Compound & Symmetry & Case & Theory & Remark & Formation energy [eV per atom] & experiment \\
\hline
Nb$_{4}$Se$_{3}$S$_{5}$ & Cm & ordered Cm structure with 50% unlike-atom pairs & r²SCAN & doubtful: it includes the strain energy of another functional's geometry & -1.10 & - \\
HfTi$_{3}$Sn$_{2}$ & P$\bar{3}$m1 & - & MS-B86bl & - & -0.35 & - \\
MgAg$_{2}$SiTeSe$_{3}$ & Cc & - & LAK & doubtful: it includes the strain energy of another functional's geometry & -0.35 & - \\
TaW6 & C2/m & - & GGA-PBEsol & - & -0.05 & - \\
Ga$_{4}$NbO$_{8}$ & C2/m & - & DFT-LDA & doubtful: it includes the strain energy of another functional's geometry & -2.36 & - \\
Sn$_{3}$Si$_{4}$C$_{2}$Ge$_{5}$ & R3m & - & GGA-PBEsol & - & 0.39 & - \\
BaSrFe$_{4}$O$_{8}$ & P$\bar{3}$1m & - & GGA-PBEsol & not the ground state & -1.69 & - \\
MnFePt$_{2}$Ni$_{4}$ & Pmm2 & - & r²SCAN & - & -0.28 & - \\
NbMo$_{2}$Se$_{4}$Te$_{2}$ & P3m1 & - & TM & doubtful: it includes the strain energy of another functional's geometry & -0.61 & - \\
SnPt$_{2}$SSe$_{5}$ & Cm & - & HSE06+D3(BJ) & doubtful: it includes the strain energy of another functional's geometry & -0.47 & - \\
SrCaAg2O4 & C2/c & - & SevenNet-0+D3(BJ) (machine-learned potential) & - & -1.60 & - \\
Ca2CuGe2 & C2/m & - & GGA-PBEsol & - & -0.58 & - \\
Mg$_{2}$Al & Pnma & - & r²SCAN & - & 0.05 & - \\
Au$_{5}$NiAs & P4/mmm & - & HSE & - & 0.21 & - \\
YGaB$_{2}$O$_{6}$ & R$\bar{3}$ & - & SevenNet-0 (machine-learned potential) & - & -2.66 & - \\
Mn$_{3}$Si & Fm$\bar{3}$m & - & DFT-LDA & - & -0.35 & formation enthalpy = -25.6 kcal/mol (298 K) \\
CoNiCl$_{6}$ & P$\bar{3}$1m & - & r²SCAN+rVV10 & - & -0.82 & - \\
Ba$_{3}$Cu & Cmmm & - & r²SCAN & - & 0.09 & - \\
TaSi7C3Ge5 & R3m & - & GGA-PBEsol & - & 0.33 & - \\
Mn$_{2}$Co$_{3}$Sn & P$\bar{3}$m1 & - & rMS-RPBEl & doubtful: it includes the strain energy of another functional's geometry & -0.20 & - \\
CaAlNO & Pca21 & - & HSE & - & -2.17 & - \\
Rb$_{2}$Sc$_{2}$Bi$_{2}$Se & I4/mmm & - & HSE & doubtful: it includes the strain energy of another functional's geometry & -1.00 & - \\
Ba2PH & P4/nmm & - & r²SCAN & - & -0.98 & - \\
HfPd$_{6}$Al & Cmmm & ordered Cmmm structure & r²SCAN & - & -0.76 & - \\